DFT results

Within r2SCAN meta-GGA, a neutral Bi vacancy in Ti3Bi (space group C2) (32-atom cell, Ti-rich) is found to have an energy of formation of 1.95 eV.
Within r2SCAN meta-GGA, neutral S_Pb (site 1 of 2) in monoclinic PbSnSSe (space group Cm) (36-site supercell, all Δμ = 0 relative to the elemental phases) is found to have an energy of formation of 1.95 eV.
Neutral V_Au (site 2 of 4) in trigonal AuAgIn (space group P3m1) (48-site supercell, all Δμ = 0 relative to the elemental phases) was studied in r2SCAN meta-GGA, where its energy of formation equals 0.47 eV.
Within HSE06 hybrid DFT, neutral Rh_Pd in tetragonal RhPdZnGa (space group P4mm) (32-site supercell, all Δμ = 0 relative to the elemental phases) (remark: doubtful: it includes the strain energy of another functional's geometry) is found to have an energy of formation of -0.25 eV.
Within r2SCAN+D3(BJ)-ATM, neutral O_i in monoclinic Ti2Mo6CN3 (space group C2) (36-site supercell, all Δμ = 0 relative to the elemental phases) is found to have an energy of formation of -2.57 eV.
A neutral Ga vacancy in InGaAl2N4 (space group P-42c) (32-atom cell, from the pure elements) was studied in vdW-DF-cx (remark: doubtful: it includes the strain energy of another functional's geometry), where its energy of formation equals 7.38 eV.
A neutral In-on-Sb antisite (site 2 of 4) in In5AsSb4 (space group Cm) (30-atom cell, from the pure elements) was studied in SG4 (remark: doubtful: it includes the strain energy of another functional's geometry), where its energy of formation equals 1.37 eV.
A neutral H interstitial in alpha-NbO2 (space group I41/a) (48-atom cell, O-rich) was studied in optB88-vdW (remark: doubtful: it includes the strain energy of another functional's geometry), where its energy of formation equals 0.88 eV.